DFT results

With r2SCAN meta-GGA, we obtain for orthorhombic FeCo$_7$ [Fmmm, no. 69] a N(E$_F$) of 0.59 per eV per atom.